Computed values

a mean-field microkinetic model on rev-vdW-DF2 (worse than guessing on published processes) gives thermal atomic layer deposition of Pt on Pt(111) from PtF₆ and (CH₃)₃CNH₂, with PtF₆ dosed first (doses: 10 Pa for 2 s then 100 Pa for 10 s, with 5 s purges) (remark: this model missed its lab check; no growth of Pt, with solid C favoured; that may be false, as this functional puts deposition too far uphill) a net Pt growth per cycle (300 °C) of 0.00 atoms/nm².